First-principles data

clean (100) surface of copper in comparison with amorphous SiO2 bearing 4.1 OH per square nanometer, initial uptake of HfCl4 with no inhibitor, P_prec = 10 Pa by transition-state theory on optB88-vdW//r²SCAN+rVV10 (no better than guessing on published processes) (remark: r2SCAN+rVV10 missed its lab check on sticking probabilities; first steps on ideal surfaces, not a film's selectivity; one patch of a glass that a learned potential made; the limits are for a further step that takes 1 s or no time; the slab has a lower form; this approach missed its lab check on selectivity; uptake on Cu(100) may be too high) -> lower bound on log10 of the ratio of uptake rates, Cu(100) to SiO2, at 150 °C -5.9, lower bound on log10 of the ratio of uptake rates, Cu(100) to SiO2, at 250 °C -7.8, lower bound on log10 of the ratio of uptake rates, Cu(100) to SiO2, at 350 °C -9.0, maximum log10 ratio of uptake rates, Cu(100) over SiO2, at 150 °C (upper bound) 0.0, maximum log10 ratio of uptake rates, Cu(100) over SiO2, at 250 °C (upper bound) 0.0, maximum log10 ratio of uptake rates, Cu(100) over SiO2, at 350 °C (upper bound) 0.1